compound & symmetry & theory & compression modulus [GPa] \\
\hline
Ta2W9N18 & P-62m & r²SCAN & 291 \\